Simulation summary

According to vdW-DF2, Sc5SiSeS4 (C2/m) (remark: doubtful: it includes the strain energy of another functional's geometry) has a mixing energy relative to Sc5SiSe5 and Sc5SiS5 in the C2/m structure of -1.183 meV per atom.